DFT results

Crystal, Symmetry, System, Theory, Remark, Result
Y₃O, P6₃22, "neutral point defect V_Y, 24-atom supercell", LDA, -, average DOS within approximately ±0.4 eV of the Fermi level 1.165 states/eV per atom
LiAg₃Bi₄Zr₂O₈Se₄, C222, -, HSE06, doubtful: it includes the strain energy of another functional's geometry, excess enthalpy over a mechanical mixture of I4/mmm Li₂Bi₂ZrO₄Se₂ and I4/mmm Ag₂Bi₂ZrO₄Se₂ 0.840 meV/atom
TiCoP(001) surface, Pnma, 13.5 Å thick, OFR2, -, average DOS within approximately ±0.2 eV of the Fermi level 0.672 states/eV per atom
NaICl₂, R3̄m, "neutral point defect V_Cl, 28-atom supercell", PBEsol+SOC, doubtful, net spin magnetisation per cell 0.425 μB; largest local spin magnetic moment μ_spin 0.050 μB
Pd3AuTe8, C2/m, "neutral Pd vacancy (site 2 of 2), 36-atom cell", LDA, -, average DOS within approximately ±0.4 eV of the Fermi level 0.516 states/eV per atom
Co6Pd, I4/mmm, "(100) surface, 6.3 Å film", PET-OMat-S (machine-learned potential), -, surface energy 2.25 J/m^2
NpI₃ (neptunium triiodide), Cmcm, "two-dimensional structure, 2-layer", HSE06+D3(BJ), -, calculated VBM–CBM gap 2.58 eV
TiTa₂Ge₃Si₃, C2, -, PET-OMat-S (machine-learned potential), -, E_form -0.37 eV/atom
K2AgVS4, Fddd, "(010) surface, 16.1 Å film", HSE06, -, ionisation energy 5.38 eV
CuSnBiTe₃(010) surface, P2₁/m, 4.2 Å thick, r²SCAN, -, EA 3.78 eV
Y₂NiF₈(110) surface, C2/m, 5.5 Å thick, PBEsol, -, ionisation energy 4.70 eV
ZrPt₆Sn, P4/mmm, "point defect Sb_Sn, 1 of 4 replaced", r2SCAN+SOC, doubtful: it includes the strain energy of another functional's geometry, substitution energy 1.09 eV